Formula  Space group  System  Functional  E_vac − E_VBM [eV]
(102)-oriented Ag2InGaSe4 surface  I-4, no. 82  Se termination above Ag2InGaSe2, from the bulk band edges  HSE06  6.0
(001)-oriented BaSn(PO4)2 surface  C2/m, no. 12  a half-occupied layer of Ba termination above O, from the bulk band edges  r2SCAN  4.4
(111)-oriented Ba2Mn2As2O surface  C2/m, no. 12  Mn termination above Ba, from the bulk band edges  HSE06  3.6
Ge7Si25  P1  (-212) surface, ending in Ge2Si14 over Ge5Si11, from the bulk band edges  HSE06  5.2
(001)-oriented BiF3 surface  Pnma, no. 62  2 F termination above F, from the bulk band edges  HSE06  8.2
(110)-oriented Cu6TaNbS8 surface  P-4m2, no. 115  a half-occupied layer of Cu termination above 4 S, from the bulk band edges  r2SCAN  4.8
(10-10)-oriented 1T-GeI2 surface  -  I termination above Ge, from the bulk band edges  HSE06  6.2
(001)-oriented BaMo2O2(P2O7)2 surface  P21/c, no. 14  O (out of MoO2) termination above a half-occupied layer of O, a half-occupied layer of O2P2, a half-occupied layer of O, MoO (out of MoO2) and OP, from the bulk band edges  HSE06  8.1
(100)-oriented RbGd2CuS4 surface  Cmcm, no. 63  RbGd2CuS4 termination above RbGd2CuS4, from the bulk band edges  HSE06  4.9
(001)-oriented perrierite-type Sr4Ti5Si4O22 surface  C2/m, no. 12  2 O termination above Sr2Si, from the bulk band edges  HSE06  7.0
(110)-oriented ordered Cd0.75Zn0.25Te surface  P-43m, no. 215  CdZnTe2 termination above Te, from the bulk band edges  HSE06  5.8
(0001)-oriented YScO3 surface  R-3, no. 148  Sc termination above 3 O, from the bulk band edges  r2SCAN  4.2
(010)-oriented Gd3BiO7 surface  P-1, no. 2  O termination above O and 2 O, from the bulk band edges  r2SCAN  6.1
(10-1)-oriented ZnC4N2S4O8F12 surface  P21/c, no. 14  F (out of OF) termination above F (out of NF), C, F, O, SF, O, N (out of NF), CF, O (out of OF), F, O, S, Zn, S, O, F, OF, CF, NF, C, O, F, SF, O, O, SF, F, O, C, NF, CF, OF and F, from the bulk band edges  HSE06  9.0
(001)-oriented Al7BN8 surface  Cm, no. 8  N termination above Al2N, from the bulk band edges  HSE06  6.3
Bi2AlSe2BrCl4  P-1  (001) surface, ending in half a plane of Cl over Al, 2 Cl, half a plane of Cl and Se, from the bulk band edges  r2SCAN+rVV10  7.7
(001)-oriented TlAgS surface  Pnma, no. 62  Ag termination above S, from the bulk band edges  HSE06  4.2
(10-1)-oriented FeRuO4 surface  P21/c, no. 14  2 O termination above FeRu, from the bulk band edges  HSE06  8.2
(010)-oriented In2Te3 surface  Imm2, no. 44  In termination above Te, from the bulk band edges  r2SCAN+rVV10  5.2
(001)-oriented Ba3Hf2O7 surface  I4/mmm, no. 139  O termination above Ba, from the bulk band edges  r2SCAN  4.0
(110)-oriented AgInTeSe surface  Cc, no. 9  Ag termination above Te, from the bulk band edges  HSE06  5.4
(130)-oriented BaGdAuSe3 surface  Cmcm, no. 63  Au termination above BaSe, from the bulk band edges  r2SCAN+rVV10  4.2
(011)-oriented Ba2Cd(HPO4)2(H2PO4)2 surface  P21/c, no. 14  H (out of BaHO2) termination above BaO2 (out of BaHO2) and HO, from the bulk band edges  HSE06  7.3
(10-1)-oriented SrLa2IrO6 surface  P21/c, no. 14  O termination above O and O, from the bulk band edges  HSE06  4.3